With GGA-PBEsol, we obtain for neutral antisite silicon on the iridium sublattice (site 1 of 3) in Ir₄TaCa₂Si₃ (P-4m2) (supercell of 30 atoms) a density of states within about 0.4 eV of the Fermi energy of 0.518 states/eV per atom.
With r2SCAN meta-GGA, we obtain for a neutral vacant silicon site in CoTa₄Si (P4/mcc) (supercell of 24 atoms) an average outward relaxation of the first-neighbor shell around the defect of -0.030 Å and a maximum change in position of a host atom of 0.035 Å.
With MACE-MPA-0+D3(BJ) (machine-learned potential), we obtain for Zn₆CdO₇ (C2) a ΔEf of -1.50 eV atom⁻¹.
With LAK, we obtain for rhenium at the silicon position in L12 trinickel silicide (x_Re = 25%) a density of states within about 0.4 eV of the Fermi energy of 0.820 states/eV per atom.
With HSE12s, we obtain for RhPd2Cu5 (I4/mmm) a density of states within about 0.4 eV of the Fermi energy of 0.378 states/eV per atom.
Calculations on CoRu₇ (11-20) (P-6m2) (6.7 Å thick film) with N12 (remark: doubtful: it includes the strain energy of another functional's geometry) yield a surface formation energy of 3.54 J m-2.
Calculations on Al₂Cu₂Ag (101) (P4/mbm) (10.3 Å thick film) with EAM (force field) yield a surface formation energy of 1.34 J m-2.
Calculations on the (11-20) surface of MgHfAs2 (R3m) (5.7 Å film) with r2SCAN+SOC (remark: doubtful: it includes the strain energy of another functional's geometry) yield a surface formation energy of 1.19 J m-2.
Calculations on Al₂MoTi (010) (Imm2) (6.3 Å thick film) with HSE03 (remark: doubtful: it includes the strain energy of another functional's geometry) yield a surface formation energy of 1.99 J m-2.
Calculations on zirconium at the tin position in herzenbergite (stannous sulfide) (sublattice concentration 1/16) with DFT-LDA yield a calculated largest gap near EF of 0.548 eV and a calculated E_LUMO − E_HOMO of 0.000 eV. In the lab, undoped SnS (orthorhombic, Pnma) shows a band gap of 1.1 eV (approximate).
With PET-OMat-S (machine-learned potential), we obtain for Ir₂Cr (P-62m) a lowest q = 0 optical phonon frequency ν_opt (minus sign if imaginary) of 90.97 cm-1.
Calculations on CdCs₂AsH (100) (P2₁/m) (7.2 Å thick film) with GGA-PBEsol yield a surface formation energy of 0.09 J m-2.
With r2SCAN meta-GGA, we obtain for a neutral fluorine interstitial in VMnInF₆ (P312) (27-atom supercell, referenced to the pure elements) (remark: doubtful: the cells may be in different spin or electronic states, so their differences needn't come from the stated change) a formation energy of -3.16 eV.
Calculations on GaCuSrSi₂ (100) (I-4m2) (4.3 Å thick film) with GGA-PBEsol yield a calculated bandgap energy of 0.00 eV.
With HISS, we obtain for Ni₆MgGe₆ (10-11) (P6/mmm) (11.4 Å thick film) a density of states within about 0.2 eV of the Fermi energy of 0.266 states/eV per atom.
With optB88-vdW, we obtain for GaNb₄Ge (101) (P4/mcc) (6.0 Å thick film) a work function φ of 4.16 eV.
With MS-B86bl, we obtain for ZrHfCSi (P4/mmm) a density of states within about 0.2 eV of the Fermi energy of 0.171 states/eV per atom and an avg. Fermi velocity vF of 4.504 10⁵ m/s.
Calculations on In₃Cu₈Mg (Cm) with r2SCAN meta-GGA yield a density of states within about 0.4 eV of the Fermi energy of 0.339 states/eV per atom.
With PBEsol+SOC, we obtain for CrNa₂F₄ (P2₁/c) a largest atomic spin magnetic moment of 3.642 μB and a max. abs. orbital moment on a single atom of 0.016 μB.
With optPBE-vdW, we obtain for BaCaSn (Pnma) (remark: doubtful: it includes the strain energy of another functional's geometry) a ΔEf of -0.74 eV atom⁻¹.
Calculations on Zn₃Ni₂Pd₂ (10-11) (R-3m) (10.5 Å thick film) with r2SCAN+rVV10 yield a surface formation energy of 1.90 J m-2.
With r2SCAN meta-GGA, we obtain for the (110) surface of Ca2Ru3O8 (C2/m) (14.9 Å film) a surface formation energy of 1.10 J m-2.
With HSE06 hybrid DFT, we obtain for Al₆MoNb (010) (C2/m) (7.7 Å thick film) a density of states within about 0.2 eV of the Fermi energy of 0.267 states/eV per atom, a near-EF spin polarization of -6.56 % and a largest atomic spin magnetic moment of 0.061 μB.
With HSE06 hybrid DFT, we obtain for neutral antisite yttrium on the tin sublattice in SnPd₅Y (P4/mmm) (supercell of 28 atoms) a density of states within about 0.4 eV of the Fermi energy of 0.203 states/eV per atom.
With HSE06 hybrid DFT, we obtain for Te substituting for Se in MgCd2SSe2 (Cmc21) (1 in 12) a lattice parameter a of 12.80 Å, a cell parameter along the b axis of 7.357 Å, a length of lattice vector c of 6.910 Å, a doped-site bond distance d_avg, averaged over the 4 nearest neighbours of 2.784 Å and a relative variation of the volume per atom of 1.191 %.
Calculations on a neutral Ru-on-Ir antisite in W3Mo3RuIr (R3) (32-atom cell) with r2SCAN meta-GGA yield an average outward relaxation of the first-neighbor shell around the defect of -0.008 Å and a maximum change in position of a host atom of 0.014 Å.
Calculations on ReLi₂Br₆ (P-31m) with DFT-LDA (remark: not the ground state; doubtful: it includes the strain energy of another functional's geometry) yield a ΔEf of -1.10 eV atom⁻¹.
Calculations on PbMgSSe (C2/m) with r2SCANh yield a calculated bandgap energy of 1.67 eV.
With HSE06 hybrid DFT, we obtain for InSn₂SbTe₅ (Cmc2₁) a calculated minimum vertical band gap of 1.338 eV.
With vdW-DF2, we obtain for ordered Sr₀.₅Ca₀.₅Cu₂O₃ (Pmm2) (remark: doubtful: it includes the strain energy of another functional's geometry) a ΔEf of -1.63 eV atom⁻¹.
Calculations on a thin (10-10)-oriented layer of Sn₂In₃PtY₃ (thickness: approx. 13 Å, indexing: ordered cell, substitution: Si for outermost Sn) with HSE12s+SOC yield a density of states within about 0.2 eV of the Fermi energy of 0.296 states/eV per atom.
With r2SCAN meta-GGA, we obtain for Mg substituting for Fe in FeIr3 (Pm-3m) (1 in 8) (remark: doubtful) a net spin magnetic moment per cell of 25.08 μB.